| Compound | Case | Theory | Remark | Nuclear quadrupole coupling constant C_Q of ¹⁷O [MHz] | Asymmetry parameter of the nuclear quadrupole interaction |
|---|---|---|---|---|---|
| InGaZnO4 in a low-density amorphous state at 4.75 g/cm³ | O atom (bonded to 2 In and 1 Zn; 3.97 Å from the defect) at an O vacancy (charge 0; the missing O was bonded to 1 In, 1 Ga and 2 Zn; nearest metals Zn at 2.1 Å, Ga at 2.2 Å, In at 2.3 Å, Zn at 2.4 Å and Zn at 3.0 Å) | r²SCAN | such values missed their lab check; a learned potential made the glass | -5.41 | 0.83 |